DFT results

formula & symmetry & case & method & remark & result \\
\hline
tetragonal PdCa₂H₄ & I4/mmm & - & PET-MAD-S 1.6 (machine-learned potential) & - & Hill shear modulus 29.53 GPa; aggregate Young's modulus Y (VRH) 73.16 GPa; single-crystal elastic constant C11 98.06 GPa; single-crystal elastic constant C12 16.87 GPa; single-crystal elastic constant C13 23.64 GPa; single-crystal elastic constant C33 95.73 GPa \\
WTeO6 & P6/mmm & - & r2SCAN & - & calculated Eg^dir 0.777 eV \\
trigonal ordered BaAl₀.₅Ga₀.₅SnH & P3m1 & uniaxial strain ε = +2.25% along [0001] & HSE06 & - & calculated Eg^dir 1.026 eV \\
monoclinic Si₇C & Pm & 7.5 GPa & r2SCAN & - & average volume per atom 16.3 Å³ per atom \\
monoclinic BiPbSbTe₄ & P2₁/m & - & r2SCAN+rVV10 & - & ρ 7.275 g/cm^3; mean nearest-neighbour (NN) spacing 3.081 Å; lattice parameter a 7.638 Å; b-axis length 4.408 Å; lattice parameter c 14.44 Å; interaxial angle β in the conventional cell 100.1 deg \\
rhombohedral Zn₆MgS₆Se & R3m & 1 GPa & HSE06 & - & ΔV/V -1.347 % \\
trigonal TaZrHfSe₆ & P3m1 & - & r2SCAN+D3(BJ) & - & average volume per atom 24.1 Å³ per atom \\
rhombohedral V₃HfC₃Si & R3m & - & MACE-MPA-0 (machine-learned potential) & - & Hill shear modulus 96.43 GPa; aggregate Young's modulus Y (VRH) 249.1 GPa; single-crystal elastic constant C11 344.5 GPa; single-crystal elastic constant C12 124.4 GPa; single-crystal elastic constant C13 134.4 GPa; single-crystal elastic constant C33 316.5 GPa \\
tetragonal AlInZrLu & P4mm & at the lattice parameters of HfZrInAl & r2SCAN & - & N(E) within ~0.2 eV of EF 0.800 states/eV per atom; Fermi-surface average of vF 3.375 10⁵ m/s \\
tetragonal SnRu₂Y₃ & P4/mmm & - & HSE06 & - & frequency of the lowest Γ-point optical mode (negative values denote imaginary frequencies) 73.13 cm-1 \\
orthorhombic In₂SrO₄ & Ama2 & - & PBEsol & - & hole effective mass (harmonic mean over directions) 1.147 m_e \\
rhombohedral AlScO₃ & R-3 & - & PBEsol & - & ΘD (elastic) 771.4 K \\
monoclinic Ni₄W₃NbGe₄ & Pm & +1.5% (001) biaxial strain & HSE03+SOC & - & N(E) within ~0.4 eV of EF 0.327 states/eV per atom \\
tetragonal Pt₆TiCd & P4/mmm & - & PBEsol & - & formation energy per atom -0.59 eV atom⁻¹ \\
Rb2Au6SnPb & R3m & - & PET-OMat-S (machine-learned potential) & - & average volume per atom 30.3 Å³ per atom \\
tetragonal CdPb₆S₇ & I4/mmm & - & PET-OMat-S (machine-learned potential) & without LO-TO splitting & highest phonon wavenumber at q = 0 (without LO–TO splitting) 273 cm-1 \\